1. oxygen vacancy near the a-SiO$_2$/a-InGaZnO$_4$ interface, 4.1 Å from interface 1 in a-SiO$_2$, coordinated by 2 Si, E$_F$ at the a-InGaZnO$_4$ VBM, chemical potential referenced to O$_2$ molecules: r2SCAN meta-GGA (remark: one site in one model; not checked against measurements) defect formation energy in charge state 0 5.74 eV
2. C-precovered Mo(110) (10.7 C per nm²) with adsorbed MoF$_2$, in-plane cell area 1.12 nm²: optB88-vdW//rev-vdW-DF2 (remark: the same calculation in rev-vdW-DF2 missed its lab check on clean surfaces; the surface itself rearranges; the layer rearranges into a higher form than its reference, and a lower one may exist; the layer has a lower arrangement that the search missed; may include a further rebuilding of the surface) E$_{form}$ (ref. Mo(s), HF(g), H$_2$(g)) -4.32 eV, shift in adsorption energy vs. the clean surface (positive if weaker) -2.14 eV
3. CH$_2$CNCH$_2$ on the mixed nickel/silicon-terminated NiSi (111) surface: r2SCAN+rVV10//rev-vdW-DF2 (remark: the same calculation in rev-vdW-DF2 missed its lab check; the surface itself rearranges) E$_f$ [CH$_4$(g)/NH$_3$(g)/H$_2$(g) reference] 3.17 eV
4. CH3C(CH)CH2 adsorbed on Al/Ni-terminated NiAl(110): rev-vdW-DF2 (remark: this method missed its lab check) formation energy relative to CH$_4$(g) and H$_2$(g) 3.78 eV
5. Cl interstitial in amorphous InGaZnO$_4$ (cooling rate 270 K/ps), site where the -1 charge state is a chloride anion, Cl coordinated to three Zn atoms at 2.27, 2.31 and 2.80 Å, E$_F$ at the conduction band edge, with respect to 1/2 Cl$_2$: r2SCAN meta-GGA (remark: a learned potential made the glass; not checked against measurements; one site in one model) formation energy in charge state -1 -0.96 eV
6. Ti(CH3)2Cp adsorbed on Si-terminated C54-TiSi2(111): RPBE//rev-vdW-DF2 (remark: the same calculation in rev-vdW-DF2 missed its lab check; some starts fell apart, so it may be short-lived) E$_{form}$ (ref. Ti(s), CH$_4$(g), H$_2$(g)) 7.40 eV
7. adsorbed SiH$_3$SiHSiH$_3$ on Si-terminated tetragonal WSi$_2$(112): r2SCAN+rVV10//rev-vdW-DF2 (remark: the same calculation in rev-vdW-DF2 missed its lab check) formation energy relative to SiH$_4$(g) and H$_2$(g) -1.15 eV
8. F on O's site in amorphous In-Ga-Zn oxide (In:Ga:Zn = 2:1:2), at an O site originally bonded to Zn at 2.01 Å, In at 2.08 Å, In at 2.19 Å, In at 2.24 Å, Fermi level at the conduction band minimum, against ½F2 and ½O2: HSE06 hybrid DFT (remark: a learned potential made the glass; not checked against measurements; one site in one model; the ion has left its site, so it's more like an interstitial near a neutral vacancy) formation energy in charge state -1 0.50 eV
9. O vacancy near the interface of a SiO$_2$ layer on the polar faces of GaN, 5.8 Å into amorphous SiO$_2$ from interface 1 (Ga face, (0001), of GaN), site bonded to 2 Si, E$_F$ at the GaN VBM, relative to O$_2$ molecules: r2SCAN meta-GGA (remark: one site in one model; not converged with the cell's size; not checked against measurements) defect formation energy in charge state +2 2.51 eV
10. an interstitial O2 molecule in amorphous In-Ga-Zn oxide (In:Ga:Zn = 3:2:1), at a site beside a void where it rests at charge 0 as a triplet O2 molecule, with O bonded to no metal, and O bonded to no metal, Fermi level at the conduction band minimum, against O2 gas: HSE06 hybrid DFT (remark: a learned potential made the glass; not checked against measurements, and a related check on crystals missed; without dispersion; one site in one model) formation energy in charge state 0 1.37 eV, formation energy in charge state -1 0.78 eV, formation energy in charge state -2 0.85 eV
11. atomic O adsorbed on Si-terminated CoSi2(111) precovered with 16.1 Si per nm², in-plane cell area 1.12 nm²: r2SCAN+rVV10//rev-vdW-DF2 (remark: the same calculation in rev-vdW-DF2 missed its lab check on clean surfaces) formation energy relative to H$_2$O(g) and H$_2$(g) -0.35 eV, shift in adsorption energy vs. the clean surface (positive if weaker) -0.22 eV
12. Al(C$_2$H$_5$)F on the mixed aluminum/cobalt-terminated CoAl (110) surface: optB88-vdW//rev-vdW-DF2 (remark: the same calculation in rev-vdW-DF2 missed its lab check) formation energy referenced to solid Al and gas-phase CH$_4$, HF and H$_2$ -1.84 eV